First-principles data

According to r2SCAN+rVV10, CuHg2AlSe4 (I-4) has a density of 6.75 g/cm³, an energy above competing phases of 7 meV/atom and a cohesive energy of 3.01 eV/atom.

According to DFT (r2SCAN), TaPd6Cu5 (Cmmm) has a theoretical band gap of 0.00 eV.

According to DFT (r2SCAN), a ThGa2(110) slab (I41/amd) has a surface energy of 1.33 J/m2.

At the r2SCAN, for its lowest face level, D022 TaGa3 shows a surface energy of 1.24 J/m² and a work function of 4.41 eV.

According to DFT (r2SCAN), La2SbN (P4/nmm) has a net magnetic moment of 0.00 μB/atom.

At the DFT (LDA) level, an Ir2Si(001) slab (Pnma) shows a surface energy of 2.46 J/m2.

At the r2SCAN+rVV10 level, the (310) surface of Y5Al3C4 (P4/mbm) shows a surface energy of 1.74 J/m2.

At the DFT (r2SCAN) level, MnNi4Zn3 (P4/mmm) shows a bulk modulus of 164 GPa.

At the DFT (r2SCAN) level, a Sc5O2(100) slab (C2/c) shows a surface energy of 1.36 J/m2.

According to r2SCAN+U, ilmenite-type MgGeO3 has a formation energy of -2.43 eV/atom. In the lab, MgGeO3 (phase not stated) shows a formation enthalpy of -1208.3 kJ/mol (298 K).

According to DFT (r2SCAN), Zr3Co (Cmcm) has a bulk modulus of 99 GPa.

At the DFT (r2SCAN) level, Sr2MnZn2As2O2 (I4/mmm) shows a density of 5.67 g/cm³, an energy above competing phases of 10 meV/atom, a cohesive energy of 3.92 eV/atom and a states at Fermi level of 0.06 per eV per atom.

At the r2SCAN+rVV10 level, cubic perovskite BaSiO3 shows a density of 6.56 g/cm³, an energy above competing phases of 456 meV/atom and a cohesive energy of 5.94 eV/atom. In experiments on BaSiO3 (orthorhombic, P212121), the density is 4.399 g/cm³ (298 K).

At the DFT (r2SCAN) level, Zr2CTe (P63/mmc) shows a volume of 18.2 Å³/atom.

According to r2SCAN with independent particles and HSE06's gap, where absorption reaches 1 per μm, α-GaGeTe (gap: HSE06, wavelength: 589, thickness: 500) (remark: 0.52 eV above the gap) has a photon energy at which absorption reaches 1 per μm of 1.61 eV.

According to DFT (r2SCAN), Ti2RhAl (I4/mmm) has a volume of 15.3 Å³/atom.